Calculated properties

r2SCAN+rVV10 gives tetragonal In2TiBr6 [P4/mnc, No. 128] a mean atomic volume of 29 A^3/atom. r²SCAN gives monoclinic YBiO4 [P2/c, No. 13] a mean atomic volume of 13 A^3/atom. r2SCAN+U predicts that K6Mn9Te4O24 [P-1] has a mean atomic volume of 15 A^3/atom. r2SCAN+U predicts that MnInO3 [R3] has a mean atomic volume of 11 A^3/atom.